{"compound": "GaN", "system": "defect pair of substitutional manganese on the gallium site and substitutional zinc on the gallium site (Mn(Ga)–Zn(Ga)), charge +1, spin 1, about Cs symmetry, nucleus: Ga with 4 N at 1.92 to 2.03 Å, 3.2 Å from the atom with the most spin, mean of 2 alike", "method": "DD-PBE0 on HSE06 geometries", "⁶⁹Ga quadrupole coupling constant [MHz]": 25.7, "∫(ρ↑ − ρ↓) dV over the atom's Voronoi cell [electrons]": 0.008}
{"compound": "gaseous MgH(NiPr2)⁻", "system": "doublet, anion of: (diisopropylamido)hydridomagnesium", "method": "ωB97X-D3(BJ)", "remark": "the ion is at best metastable", "zero-point energy correction [eV]": 5.396}
{"compound": "wurtzite ZnO", "space_group": "P63mc", "system": "Mn on Zn's site, neutral, 5 unpaired electrons, averaged over directions", "method": "HSE06 (partly with r2SCAN force constants) + T-matrix and Boltzmann transport", "remark": "the same calculation in r2SCAN missed its lab check; leaves out scattering by the defect's spin or reorientation", "kL (300 K, defect conc. 1e17 cm⁻³) [W m-1 K-1]": 54.1, "lattice thermal conductivity at 300 K for a defect concentration of 1 × 10¹⁸ cm⁻³ [W m-1 K-1]": 54.1, "lattice thermal conductivity κl (300 K, 1e19 defects/cm³) [W m-1 K-1]": 54.0, "lattice contribution to the thermal conductivity at 300 K with 1 × 10²⁰ defects per cm³ [W m-1 K-1]": 52.6, "lattice thermal conductivity at 300 K for a defect concentration of 1 × 10²¹ cm⁻³ [W m-1 K-1]": 43.3}
{"compound": "interstitial H near SiO2 on polar Al0.25Ga0.75N faces", "system": "3.6 Å into the amorphous SiO2 from interface 2, the N face, (000-1), of Al0.25Ga0.75N against SiO2, bonded to 1 O at charge +1, bonded to 1 Ga at charge -1, Fermi level at the VBM of Al0.25Ga0.75N, against H2 molecules", "method": "HISS", "remark": "one site in one model; not checked against measurements", "defect formation energy in charge state +1 [eV]": -3.40}